Simulation summary

| Compound | Symmetry | Theory | Remark | Calculated electronic band gap [eV] |
|---|---|---|---|---|
| Fe1 Pd5 Ru2 | I4/mmm | hybrid DFT (HSE06) | not the ground state | 0.00 |